Calculated properties

We ran AM05 on Li7Sn2 [Cmmm] and found that its electronic density of states near the Fermi level (within about 0.4 eV) is 0.170 states/eV per atom.
We ran RPBE on BaC$_8$ [Fddd] and found that its electronic density of states near the Fermi level (within about 0.4 eV) is 0.192 states/eV per atom.
We ran PBEsol on C$_5$Si$_9$ [R3m] and found that its electronic density of states near the Fermi level (within about 0.4 eV) is 0.226 states/eV per atom.
When In$_6$GaNAs$_6$ [R3m] is calculated with PBEsol, the electronic density of states near the Fermi level (within about 0.4 eV) is 0.109 states/eV per atom.
When AlB$_2$As$_3$ [P-6m2] is calculated with r2SCAN+D4, the electronic density of states near the Fermi level (within about 0.4 eV) is 0.249 states/eV per atom.
When In$_2$Al$_4$N$_3$Sb$_3$ [P3m1] (under an applied pressure of 4 GPa) is calculated with LDA, the electronic density of states near the Fermi level (within about 0.4 eV) is 0.264 states/eV per atom.
When TiVMo$_2$N$_4$ [P-6m2] (shear strain of +0.75% between the [11-20] and [0001] directions) is calculated with PBEsol, the electronic density of states near the Fermi level (within about 0.4 eV) is 0.377 states/eV per atom, the energy difference ΔE with respect to the unstrained lattice is 0.345 meV/atom and the tangential stress is 1.570 GPa.
We ran PBE on TaNbW2Si8 [Cmm2] (Cmm2 order with 25% unlike pairs) and found that its electronic density of states near the Fermi level (within about 0.4 eV) is 0.241 states/eV per atom.
We ran PBEsol on RuIr$_2$NbO$_8$ [Cmm2] (under biaxial strain of -0.5% in the (001) plane) and found that its electronic density of states near the Fermi level (within about 0.4 eV) is 0.424 states/eV per atom, its energy difference ΔE with respect to the unstrained lattice is 0.658 meV/atom and its mean in-plane stress σ$_∥$ (positive = tensile) is -1.664 GPa.
We ran LAK on CoNi$_4$Si$_{10}$ [I4/m] (under biaxial strain of +2% in the (001) plane) and found that its electronic density of states near the Fermi level (within about 0.4 eV) is 0.186 states/eV per atom.
We ran r2SCAN on CoNi$_3$Si$_8$ [Pmmm] (under biaxial strain of -1% in the (001) plane) and found that its electronic density of states near the Fermi level (within about 0.4 eV) is 0.143 states/eV per atom, its energy difference ΔE with respect to the unstrained lattice is 2.867 meV/atom and its mean in-plane stress σ$_∥$ (positive = tensile) is -3.784 GPa.
When TiPd6Ge3Si3 [P-6m2] is calculated with r2SCAN, the electronic density of states near the Fermi level (within about 0.4 eV) is 0.440 states/eV per atom, the DOS spin polarization near E$_F$ is 11.09 % and the maximum atom-resolved spin moment is 0.827 μ_B.
When Mo3Si5C8 [P3m1] is calculated with SCAN, the electronic density of states near the Fermi level (within about 0.4 eV) is 0.376 states/eV per atom.
When Pt$_6$Au$_5$Zn [P-6m2] (under biaxial strain of +0.8% in the (10-10) plane) is calculated with PBEsol, the electronic density of states near the Fermi level (within about 0.4 eV) is 0.534 states/eV per atom, the energy difference ΔE with respect to the unstrained lattice is 1.989 meV/atom and the mean in-plane stress σ$_∥$ (positive = tensile) is 2.515 GPa.
When AuCoSn$_2$ [P3m1] is calculated with PBEsol, the electronic density of states near the Fermi level (within about 0.4 eV) is 0.662 states/eV per atom.
We ran PBE+D3(BJ) on TiWMo2Se6Te2 [Cm] (-1% biaxial strain in the (100) plane) and found that its electronic density of states near the Fermi level (within about 0.4 eV) is 0.381 states/eV per atom, its energy difference ΔE with respect to the unstrained lattice is 2.411 meV/atom and its mean in-plane stress σ$_∥$ (positive = tensile) is -1.745 GPa.
When HfTi$_7$Si$_7$Ge [Pm] (under an applied pressure of 3 GPa) is calculated with WC, the electronic density of states near the Fermi level (within about 0.4 eV) is 0.394 states/eV per atom.
We ran revPBE on CdSnCu$_2$S$_4$ [C2] and found that its electronic density of states near the Fermi level (within about 0.4 eV) is 0.413 states/eV per atom.
We ran LDA on Mo$_3$CrN$_4$ [C2/m] and found that its electronic density of states near the Fermi level (within about 0.4 eV) is 0.576 states/eV per atom and its maximum atom-resolved spin moment is 0.529 μ_B.
We ran LDA on WMoN$_2$ [Pmma] (remark: doubtful: the cells may differ in a second way, such as a distortion that only some of them made, so their differences needn't come from the stated change) and found that its electronic density of states near the Fermi level (within about 0.4 eV) is 0.430 states/eV per atom and its ΔE relative to the Cm configuration is 6.431 meV/atom.
When CaCl2-type VO$_2$ is calculated with r2SCAN, the electronic density of states near the Fermi level (within about 0.4 eV) is 0.471 states/eV per atom, the DOS spin polarization near E$_F$ is 99.60 % and the maximum atom-resolved spin moment is 1.129 μ_B.
When RhCu3Al8 [C2] (-1.2% biaxial strain in the (001) plane) is calculated with optB88-vdW, the electronic density of states near the Fermi level (within about 0.4 eV) is 0.352 states/eV per atom.
When Hf$_3$Ti$_5$N$_8$ [P4mm] is calculated with LDA, the electronic density of states near the Fermi level (within about 0.4 eV) is 0.404 states/eV per atom.
We ran r2SCAN on MoC [P6$_3$/mmc] (cell parameters taken from MoN) and found that its electronic density of states near the Fermi level (within about 0.4 eV) is 0.336 states/eV per atom.
When AlTa$_2$IrCo$_8$ [Cm] is calculated with PBE, the electronic density of states near the Fermi level (within about 0.4 eV) is 1.150 states/eV per atom, the DOS spin polarization near E$_F$ is -51.05 % and the maximum atom-resolved spin moment is 1.213 μ_B.
When La$_5$Pb$_3$Br [P6$_3$/mcm] is calculated with PBE+D3(BJ), the electronic density of states near the Fermi level (within about 0.4 eV) is 0.856 states/eV per atom.
We ran PBE on WTaAl4 [Imma] and found that its electronic density of states near the Fermi level (within about 0.4 eV) is 0.561 states/eV per atom.
We ran LDA (VWN) on Li$_3$Ni$_3$AgO$_8$ [R-3m] (under an applied pressure of 15 GPa) and found that its electronic density of states near the Fermi level (within about 0.4 eV) is 0.552 states/eV per atom, its DOS spin polarization near E$_F$ is 45.26 % and its maximum atom-resolved spin moment is 0.561 μ_B.
We ran r2SCAN on CrTaNbC$_3$ [Amm2] (ferromagnetically ordered) (remark: doubtful) and found that its electronic density of states near the Fermi level (within about 0.4 eV) is 0.239 states/eV per atom and its DOS spin polarization near E$_F$ is -5.49 %.
We ran PBEsol on Co$_3$Ni$_2$Si$_{10}$ [C2/m] (+2% uniaxial deformation along [001], cell otherwise fixed) and found that its electronic density of states near the Fermi level (within about 0.4 eV) is 0.224 states/eV per atom, its energy difference ΔE with respect to the unstrained lattice is 5.236 meV/atom and its σ$_{uniaxial}$ (tensile > 0) is 6.385 GPa.
When MnZnTiO$_4$ [Imma] (uniaxially strained by +1.5% along [001]) is calculated with PBE, the electronic density of states near the Fermi level (within about 0.4 eV) is 0.310 states/eV per atom, the DOS spin polarization near E$_F$ is 47.01 %, the maximum atom-resolved spin moment is 3.831 μ_B, the energy difference ΔE with respect to the unstrained lattice is 0.861 meV/atom and the σ$_{uniaxial}$ (tensile > 0) is 1.873 GPa.
When Mg10TlAl [C2] is calculated with PBE+D3(BJ), the electronic density of states near the Fermi level (within about 0.4 eV) is 0.352 states/eV per atom.